{"compound": "orthorhombic CrCsSiO4", "space_group": "Pnma, No. 62", "method": "PBE+U", "heat of formation [eV atom⁻¹]": -2.56}
{"compound": "Sr2BiNbO6", "space_group": "I4/m", "method": "MACE-MPA-0 (machine-learned potential)", "heat of formation [eV atom⁻¹]": -2.57}
{"compound": "tetragonal NbScC2", "space_group": "P4/mmm, No. 123", "method": "MACE-MPA-0 (machine-learned potential)", "heat of formation [eV atom⁻¹]": -0.59}
{"compound": "Na2TaNbO6", "space_group": "R3", "method": "PBE", "heat of formation [eV atom⁻¹]": -2.56}
{"compound": "tetragonal AlInScN3", "space_group": "I4mm, No. 107", "method": "PET-OMAD-S (machine-learned potential)", "heat of formation [eV atom⁻¹]": -0.95}
{"compound": "tetragonal Sc4LuN5", "space_group": "I4/m, No. 87", "method": "LDA", "remark": "doubtful: it includes the strain energy of another functional's geometry", "heat of formation [eV atom⁻¹]": -2.30}
{"compound": "Ba2ScTaO6", "space_group": "P4/mmm", "method": "LAK", "heat of formation [eV atom⁻¹]": -3.50}
{"compound": "orthorhombic FeSb2", "space_group": "Pnnm, No. 58", "system": "started as Pnnm", "method": "rVV10", "heat of formation [eV atom⁻¹]": 0.06, "expt.": "formation enthalpy = -15.1 kJ/mol (298 K)"}
{"compound": "ZrTi3Si8", "space_group": "Amm2", "method": "PBEsol", "heat of formation [eV atom⁻¹]": -0.67}
{"compound": "cubic NbLaCa2O6", "space_group": "Fm-3m, No. 225", "method": "SevenNet-l3i5 (machine-learned potential)", "heat of formation [eV atom⁻¹]": -2.70}
{"compound": "tetragonal Zn2Mg5O7", "space_group": "I4/mmm, No. 139", "method": "revPBE+D3(BJ)", "heat of formation [eV atom⁻¹]": -2.28}
{"compound": "trigonal AlNbTiC", "space_group": "P-3m1, No. 164", "system": "P-3m1 order with 17% unlike pairs", "method": "PBEsol", "heat of formation [eV atom⁻¹]": -0.69}